Relaxed structures from a DFT study of the reaction S (adatom) + Ge (top layer) → S (top layer) + Ge (adatom) (an adatom's exchange into the top layer) on clean Ge(001)-2×1

They can include metastable forms and reference structures, such as a clean host or a free molecule. Learned potentials proposed many of the starting structures, and made any amorphous part.

A slab (Ge112H32S), relaxed in r2SCAN+rVV10 with the first 64 atoms held:
145
Lattice="16.001 0 0 0 16.001 0 0 0 25" pbc="T T F"
H 2 0.829 6
H 6 0.829 6
H 10.001 0.829 6
H 14.001 0.829 6
H 2 3.171 6
H 6 3.171 6
H 10.001 3.171 6
H 14.001 3.171 6
H 2 4.829 6
H 6 4.829 6
H 10.001 4.829 6
H 14.001 4.829 6
H 2 7.171 6
H 6 7.171 6
H 10.001 7.171 6
H 14.001 7.171 6
H 2 8.83 6
H 6 8.83 6
H 10.001 8.83 6
H 14.001 8.83 6
H 2 11.172 6
H 6 11.172 6
H 10.001 11.172 6
H 14.001 11.172 6
H 2 12.83 6
H 6 12.83 6
H 10.001 12.83 6
H 14.001 12.83 6
H 2 15.172 6
H 6 15.172 6
H 10.001 15.172 6
H 14.001 15.172 6
Ge 2 2 7
Ge 6 2 7
Ge 10.001 2 7
Ge 14.001 2 7
Ge 2 6 7
Ge 6 6 7
Ge 10.001 6 7
Ge 14.001 6 7
Ge 2 10.001 7
Ge 6 10.001 7
Ge 10.001 10.001 7
Ge 14.001 10.001 7
Ge 2 14.001 7
Ge 6 14.001 7
Ge 10.001 14.001 7
Ge 14.001 14.001 7
Ge 0 2 8.414
Ge 4 2 8.414
Ge 8.001 2 8.414
Ge 12.001 2 8.414
Ge 0 6 8.414
Ge 4 6 8.414
Ge 8.001 6 8.414
Ge 12.001 6 8.414
Ge 0 10.001 8.414
Ge 4 10.001 8.414
Ge 8.001 10.001 8.414
Ge 12.001 10.001 8.414
Ge 0 14.001 8.414
Ge 4 14.001 8.414
Ge 8.001 14.001 8.414
Ge 12.001 14.001 8.414
Ge 4.071 0.002 9.824
Ge 7.987 0.006 9.817
Ge 12.045 0.008 9.814
Ge 4.007 3.998 9.839
Ge 7.943 4.001 9.826
Ge 12.025 3.995 9.839
Ge 15.947 3.999 9.838
Ge 4.053 8.008 9.838
Ge 7.979 7.997 9.821
Ge 12.055 8.002 9.831
Ge 15.983 8.008 9.835
Ge 4.026 11.994 9.818
Ge 7.934 11.999 9.805
Ge 12.002 11.991 9.797
Ge 15.961 12.001 9.81
Ge 15.989 15.999 9.828
Ge 2.04 0.042 11.145
Ge 10.022 0.006 11.146
Ge 10.017 7.994 11.149
Ge 1.988 12.006 11.141
Ge 9.963 12 11.109
Ge 1.966 3.985 11.184
Ge 9.974 3.997 11.155
Ge 2.019 8.02 11.176
Ge 6.046 0.011 11.326
Ge 14.005 0.023 11.307
Ge 5.977 4.002 11.332
Ge 6.032 8.001 11.337
Ge 14.022 7.995 11.349
Ge 5.983 12.002 11.318
Ge 13.971 11.97 11.257
Ge 13.986 3.975 11.36
Ge 2 6.01 12.549
Ge 10.001 5.998 12.546
Ge 9.977 10.015 12.49
Ge 2.115 14.02 12.49
Ge 10.008 13.985 12.487
Ge 1.968 1.991 12.599
Ge 10.006 1.999 12.552
Ge 1.976 10.042 12.58
Ge 13.959 13.965 12.661
Ge 6.002 2.008 12.796
Ge 6.002 6.001 12.802
Ge 14.001 5.99 12.809
Ge 6.028 10.011 12.787
Ge 13.988 10.028 12.788
Ge 6.063 14 12.768
Ge 14.043 1.971 12.851
Ge 0.088 13.953 13.846
Ge 11.844 9.943 14.036
Ge 11.884 14.052 14.029
Ge 11.926 1.829 14.141
Ge 3.922 1.862 14.14
Ge 8.09 2.134 14.147
Ge 0.087 5.835 14.146
Ge 8.09 5.865 14.147
Ge 3.91 6.128 14.14
Ge 11.912 6.15 14.141
Ge 3.933 9.876 14.133
Ge 8.127 10.15 14.13
Ge 8.154 13.864 14.112
Ge 3.991 14.198 14.116
Ge 0.129 1.979 14.239
Ge 0.043 10.107 14.187
Ge 9.025 0.002 14.889
Ge 3.012 3.988 14.916
Ge 11.02 3.986 14.947
Ge 9.005 8.004 14.886
Ge 3.155 12.052 14.895
Ge 0.984 7.966 14.96
S 11.432 12.001 15.172
Ge 0.922 15.875 15.388
Ge 0.732 12.13 15.513
Ge 3.383 8.006 15.75
Ge 11.379 8.086 15.721
Ge 8.959 12.011 15.702
Ge 11.409 15.899 15.726
Ge 0.641 3.958 15.754
Ge 8.627 3.998 15.756
Ge 3.455 15.997 15.779
Ge 15.363 14.174 16.301
